First-principles data

Task: estimate the HSE06 hybrid DFT result for Ga on Ge's site next to Ga on Ge's site in rutile GeO2 [P42/mnm] (in its lowest form at each charge) (remark: the supercell may bias an open shell's anisotropy; not checked against measurements).
Answer: formation energy relative to the unstrained crystal at -1.5% hydrostatic volume strain, charge -1, Fermi energy at the valence band edge 157 meV, formation energy relative to the unstrained crystal at +1.5% hydrostatic volume strain, charge -1, Fermi energy at the valence band edge -153 meV, change in defect formation energy at -2% biaxial strain in the (001) plane for charge state -1, with the Fermi level at the VBM 252 meV, change in defect formation energy at +2% biaxial strain in the (001) plane for charge state -1, with the Fermi level at the VBM -195 meV, strain-induced shift in formation energy for charge state q = -1 with E_F at the valence band maximum, uniaxial stress along [100], ε = -1% 36 meV and strain-induced shift in formation energy for charge state q = -1 with E_F at the valence band maximum, uniaxial stress along [100], ε = +1% -26 meV

Q: What does transition-state theory with Eckart tunneling on r2SCAN-D4//ωB97X-D3(BJ) give for the protolytic elimination of HBr from SiBr4 + (CH3)3CNH2 to form SiBr3NHC(CH3)3 in the gas phase (remark: the same calculation in ωB97M-V missed its lab check on rates)?
A: The base-10 logarithm of the limiting high-pressure rate constant k_∞ in cm³ molecule⁻¹ s⁻¹ at 100 °C is -20.8, the base-10 logarithm of the limiting high-pressure rate constant k_∞ in cm³ molecule⁻¹ s⁻¹ at 200 °C is -19.7, the base-10 logarithm of the limiting high-pressure rate constant k_∞ in cm³ molecule⁻¹ s⁻¹ at 300 °C is -19.0 and the base-10 logarithm of the limiting high-pressure rate constant k_∞ in cm³ molecule⁻¹ s⁻¹ at 400 °C is -18.5.